Crystal, Symmetry, Theory, Result
cubic PdNaP, "P213, cubic", r²SCAN, net spin moment 0.00 μB/atom
monoclinic InCl3, "C2/m, monoclinic", r2SCAN+rVV10, net spin moment 0.00 μB/atom
orthorhombic Hg2MgSe2S, "Cmc21, orthorhombic", GGA-PBE, volume per atom 28.0 Å^3/atom
α-Na3PO4, "P-421c, tetragonal", HSE06, computed smallest valence-to-conduction band separation at the same k-point 6.18 eV